InSe (C2/m), +1.5% biaxial strain in the (100) plane, other dimensions held by r²SCAN+D3(BJ) (remark: doubtful: it relaxed to a cell whose proportions differ from the given one's by over 8%) → energy relative to the unstrained cell 2.821 meV/atom, mean in-plane stress, positive in tension 1.077 GPa
Cs2LiInF6 (P-3m1), +1.5% shear strain between [11-20] and [0001] by PET-OMAD-S (machine-learned potential) → energy relative to the unstrained cell 0.058 meV/atom, shear stress 0.071 GPa
AlGa$_{3}$PAs$_{3}$ (Pmm2), +1.5% biaxial strain in the (001) plane by mBEEF (remark: doubtful: the cell may not be fully relaxed) → energy relative to the unstrained cell 5.514 meV/atom, mean in-plane stress, positive in tension 2.605 GPa
hexagonal close-packed Al, -1.6% uniaxial strain along [0001] by r²SCAN (remark: doubtful) → energy relative to the unstrained cell 2.480 meV/atom
BaRhO6I (P312), +4.5% shear strain between [11-20] and [0001] by MACE-MPA-0+D3(BJ) (machine-learned potential) → energy relative to the unstrained cell 2.891 meV/atom, shear stress 1.255 GPa
Ga$_{4}$B$_{2}$As$_{3}$Sb$_{3}$ (P3m1), +1% biaxial strain in the (0001) plane by rSCAN → energy relative to the unstrained cell 2.053 meV/atom, mean in-plane stress, positive in tension 1.448 GPa
Cs$_{3}$H$_{2}$F (Immm), -0.75% biaxial strain in the (001) plane by SevenNet-l3i5 (machine-learned potential) → energy relative to the unstrained cell 0.145 meV/atom, mean in-plane stress, positive in tension -0.098 GPa
MgCN$_{2}$ (R$\bar{3}$m), +2.25% biaxial strain in the (0001) plane by GGA-PBEsol → energy relative to the unstrained cell 5.273 meV/atom, mean in-plane stress, positive in tension 3.551 GPa